Calculated properties

| Crystal | Symmetry | Method | Remark | ΔH<sub>f</sub> [eV per atom] |
|---|---|---|---|---|
| YSc<sub>3</sub>Ru<sub>6</sub>Ni<sub>2</sub> | #160 | MACE-MPA-0 (machine-learned potential) | - | -0.4 |
| ordered ZnSi<sub>0.75</sub>Ge<sub>0.25</sub>O<sub>3</sub> | #146 | HSE06 | - | -2.0 |
| Ti8V3CrIr4 | Pm-3m | LAK | doubtful | -0.7 |
| Ge<sub>2</sub>ZrF<sub>8</sub> | #12 | rev-vdW-DF2 | - | -2.9 |
| Mo2CSi | P-6m2 | r2SCAN | - | -0.1 |
| MgCdZnSeS<sub>2</sub> | #5 | PET-OMat-S (machine-learned potential) | - | -0.9 |
| Ru<sub>2</sub>AuAl<sub>3</sub> | #123 | HSE06 | doubtful: it includes the strain energy of another functional's geometry | -0.8 |
| ordered Mg<sub>0.5</sub>Cd<sub>0.25</sub>Hg<sub>0.25</sub>Se | #121 | BEEF-vdW | - | -0.8 |